Calculations on La8As5S3 (R-3m, #166) with r2SCAN+D3(BJ)-ATM yield a formation enthalpy of -2.14 eV atom⁻¹.

Calculations on CaPt4Si2 (P42/mnm) with OFR2 yield an electronic density of states near the Fermi level (within about 0.4 eV) of 0.421 states/eV per atom.

With r2SCAN, we obtain for an ultrathin sheet of WMo2O8 (P-3m1, #164) (1 layer) an electronic density of states near the Fermi level (within about 0.2 eV) of 0.247 states/eV per atom.

With HSE06, we obtain for Te substituting for Si (site 1 of 3) in 6H-SiC (P63mc) (1 in 24) (remark: doubtful) a net μ_spin per cell of 0.000 Bohr magnetons.

With PET-OMAD-S (machine-learned potential), we obtain for a Ga_In^0 center (site 1 of 2) in In2Ga3Al3P8 (Pm, #6) (32-atom cell, from the pure elements) a defect formation energy of -0.42 eV.

With MACE-MPA-0 (machine-learned potential), we obtain for IrRh2NiAl4 (R-3m, #166) (remark: doubtful: the cell is unstable against strain in DFT) a c44 of 65.12 GPa, a ν (Hill average) of 0.325, a speed of sound (longitudinal, polycrystalline) of 5.914 km/s, a speed of sound (shear waves, polycrystal) of 3.013 km/s and an elastic Debye temperature θD of 424.0 K.

Calculations on an ultrathin sheet of TaGaOCl4 (C2, #5) (2 layers) with TM yield a calculated minimum direct band gap of 2.345 eV.

With PBEsol, we obtain for Hg2V2O7 (C2/m, #12) a strong-absorption onset (α = 10 μm⁻¹) of 2.124 eV, a reflectance at 589 nm of 26.28 %, an index of refraction at 589 nm of 3.034, an extinction coefficient at 589 nm of 0.436, an index of refraction at 193 nm of 1.598 and an extinction coefficient at 193 nm of 1.570.

Calculations on Y3PtAl3Si2 (P-62m, #189) with HSE12 yield a calculated band gap of 0.00 eV.

Calculations on Co8Ni (I4/mmm, #139) with r2SCAN yield an electronic density of states near the Fermi level (within about 0.4 eV) of 0.824 states/eV per atom, a spin polarization around the Fermi energy of -67.23 % and a largest atomic spin magnetic moment of 1.953 Bohr magnetons.

With r2SCAN+rVV10, we obtain for a ZrNiGe(001) slab (Pnma, #62) (10.9 Å film) an electronic density of states near the Fermi level (within about 0.2 eV) of 0.596 states/eV per atom.

Calculations on an In3Al2P4As(100) slab (Imm2, #44) (8.1 Å film) with r2SCAN+SOC (remark: doubtful: it includes the strain energy of another functional's geometry) yield a surface energy per unit area of 0.78 J/m².

Calculations on TiTaNbRh (F-43m) with MACE-MPA-0 (machine-learned potential) (remark: without LO-TO splitting) yield a highest Γ-point phonon frequency of 202 cm-1.

Calculations on Y3MnAl3SiGe (P-6, #174) with PBEsol yield a magnetization M of 0.19 μB/atom.

Calculations on SrPd4Si2 (P42/mnm, #136) with r2SCAN+SOC yield an electronic density of states near the Fermi level (within about 0.4 eV) of 0.440 states/eV per atom.

With r2SCAN, we obtain for a La2RhPdGe4(110) slab (Amm2, #38) (6.2 Å film) a work function Φ of 3.87 eV.